Task: estimate the HSE06 ΔSCF on r2SCAN+rVV10 geometries result for a C atom (in C9H17N2O3Zr; bonded to H, O and 2 C; one of 2 alike) of the adsorbed product of the step O-Zr(C5H5)(NMe2)2* + O3 → O-Zr(NMe2)2(C5H5O3)* (earlier: ZrCp(NMe2)3 binds at O-H and loses NMe2 as HNMe2) on surface-hydroxylated m-ZrO<sub>2</sub>(-111) (4.5 OH_br/nm²) (θ = 0.75 nm⁻²) (remark: its lab check passed, but had no case like this; the product may have lower forms).
Answer: core-level C 1s binding energy (from the vacuum level of the adsorbate-free surface, calibrated to one measured line) 291.20 eV

Q: What does ωB97M-V/C-PCM//B3LYP-D4 give for the H<sub>3</sub>PO<sub>4</sub>-induced splitting of the Si–N bond in a water-solvated silicon nitride cluster (Si(NH<sub>2</sub>)<sub>2</sub>F-NHSiH<sub>3</sub>) (associative pathway, 3 additional explicit waters, etchant concentration 1 mol/L) (remark: this method missed its lab check)?
A: The Gibbs energy of the third intermediate relative to the separated reactants (adduct, 25 °C) is -44.3 kJ/mol, the Gibbs energy of the fourth transition state relative to the separated reactants (3 H transfers, 25 °C) is -36.0 kJ/mol, the Gibbs energy of the fourth intermediate relative to the separated reactants (adduct, 25 °C) is -87.5 kJ/mol, the Gibbs energy of the fifth transition state relative to the separated reactants (Si-N breaks, 25 °C) is -57.4 kJ/mol and the Gibbs energy of the product complex relative to the separated reactants (25 °C) is -75.7 kJ/mol.